compound; symmetry; case; lab value; method; remark; ionization potential [eV]
monoclinic GeSi2N4; P21/m; (010) slab, film thickness 7.4 Å; -; WC; -; 5.71
trigonal ordered Cd0.5Hg0.5Te; P3m1; (11-20) slab, film thickness 4.6 Å; -; LDA; -; 5.59
CrOCl; -; neutral vacant oxygen site (Va_O) in a sheet, periodic cell with 24 atoms; -; vdW-DF-C09; -; 5.50
BiSbSTe2; -; neutral vacant sulfur site (Va_S) (next to 2 Bi and 4 Sb) in a sheet, periodic cell with 20 atoms; -; optB86b-vdW; -; 4.49
trigonal BiTeI; P3m1; two-dimensional crystal, thickness 1 layer; -; HSE06@PBE; doubtful; 5.91
Ruddlesden-Popper Ba2PbO4; I4/mmm; (001) slab, film thickness 13.3 Å; -; PBE+D3(BJ); -; 3.99
Sr2FeH6; Fm-3m; (111) surface, 8.6 Å film; -; PBEsol; doubtful; 2.37
trigonal ordered InSe0.5S0.5; P3m1; two-dimensional crystal, 2 layers thick; -; HSE06@PBE; -; 6.16
monoclinic ordered In0.25Ga0.25Al0.5P; Cm; (010) slab, film thickness 7.9 Å; -; HSE06@PBE; -; 5.99
monoclinic AlTaO4; C2/m; (110) slab, film thickness 3.6 Å; -; PBE; -; 7.31
rutile-type ZrO2; P42/mnm; (100) surface, 4.9 Å film; -; HSE06@PBE; -; 8.81
berndtite (SnS2); P-3m1; two-dimensional crystal, 2 layers thick; SnS2 (P-3m1): ionisation energy = 6.54 eV; r2SCAN+rVV10; -; 7.08